DFT results

InGaAl2O6 [Cm, No. 8], tin substituting for indium (Sn_In), 1 out of 4 by DFT (LDA) => computed widest band gap in the vicinity of the Fermi level 2.342 eV, computed energy separation between the highest filled and lowest empty states 0.000 eV
B2NP [R3m, No. 160], (11-20) slab, 8.7 Å thick by HSE06@PBE => electron affinity χ 4.09 eV
W2SSe3 [P3m1], As substituting for Se (site 3 of 3), 8.33% As by DFT-PBE (remark: doubtful: the moment doesn't fit the electron count, so bands are partly filled on this k-mesh) => net spin magnetic moment per cell 0.606 μ_B, maximum spin magnetic moment on a single atom 0.119 μ_B
FeCoPtNi [Pmmm, No. 47] by DFT (LDA) => electronic density of states near the Fermi level (within about 0.4 eV) 0.958 states/eV per atom, spin polarization around the Fermi energy -29.12 %, maximum spin magnetic moment on a single atom 2.744 μ_B
Li3InGa, (11-20) film, about 9 Å thick by DFT (r2SCAN) => electron work function 3.87 eV
willemite-II silicon nitride [I-43d, No. 220], neutral vacancy on the silicon sublattice (V_Si), supercell size: 28 atoms by DFT (LDA) => computed widest band gap in the vicinity of the Fermi level 3.478 eV, computed energy separation between the highest filled and lowest empty states 0.000 eV [expt.: undoped Si3N4 (amorphous): band gap 5.0 eV (298 K)]
Sb4Se3Te3, Bi substituting for Te (site 2 of 3) in a sheet, 16.7% Bi by hybrid DFT (HSE06) (remark: doubtful) => net spin magnetic moment per cell 0.003 μ_B, maximum spin magnetic moment on a single atom 0.074 μ_B
SnGe5Si2 [P3m1, No. 156], neutral vacancy on the silicon sublattice (V_Si) (next to 1 Ge and 3 Sn), supercell size: 32 atoms by DFT (LDA) => electronic density of states near the Fermi level (within about 0.4 eV) 0.176 states/eV per atom
Mg6AsP3 [R-3m, No. 166] by PW91 => m_e* 0.30 m0
hafnium carbide (HfC), (110) film, slab thickness of about 14 Å by revPBE => electron work function 3.44 eV
GaAlSb2 [P-4m2, No. 115] by DFT-PBEsol => cell parameter a 4.348 Å, c-axis length 12.25 Å, crystal density 4.879 g/cm^3, average distance from each atom to its closest neighbor 2.657 Å, shortest interatomic distance 2.650 Å
Al5P4As [I-4, No. 82], (100) slab, 4.4 Å thick by DFT (LDA) => electron affinity χ 4.62 eV